monoclinic Ga2O3, Zn-for-Ga substitution (ZnGa), charge +1, spin 1, on the Ga site with 4 O at a mean 1.84 Å, about Cs symmetry, nucleus: Ga with 4 O at 1.82 to 1.87 Å, 3.23 Å from the atom with the most spin
functional: DD-PBE0 on HSE06 geometries
⁶⁹Ga quadrupole coupling constant: -23.1 MHz
local spin population from Voronoi analysis: -0.005 electrons

wurtzite GaN in P63mc, vacancy of Ga next to a vacancy of N, charge -1, spin 1/2, about C1 symmetry, nucleus: Ga with 4 N at 1.92 to 1.96 Å, 1.92 Å from the atom with the most spin, the higher in isotropic coupling's size of 2 such
functional: r2SCAN on HSE06 geometries
⁶⁹Ga quadrupole coupling constant: 11.4 MHz
local spin population from Voronoi analysis: -0.005 electrons

InGaZnO4 in P2/m, interstitial F, Ga and Zn ordered in rows, charge 0, spin 1/2, about Cs symmetry, nucleus: Ga with 4 O at 1.81 to 1.86 Å, 1.81 Å from the atom with the most spin
functional: r2SCAN on HSE06 geometries
⁶⁹Ga quadrupole coupling constant: 17.4 MHz
local spin population from Voronoi analysis: -0.008 electrons